Crystal & System & Functional & Remark & Reaction energy ΔE per +/− charge pair deposited on the surfaces of the adsorbate-free slab, with H₂O as reactant (negative if downhill) [eV] \\
\hline
polar o-phase (Pca21) Hf₀.₅Zr₀.₅O₂ (001) film with 6 layers of metal ions and vacuum on both sides & polar axis ∥ c, Hf–Zr alternating planes, +1.5% biaxial strain, 1(OH⁻ on +P face + H⁺ on −P face) per 27 Å² & HSE06 on r2SCAN+rVV10 geometries & not checked against measurements; rough, as the bare film leaves this phase & -0.541 \\